DFT results

YGa3N4 (space group No. 12); DFT (PBE); mean distance from the Ga site to its 6 nearest neighbours: 2.229 Å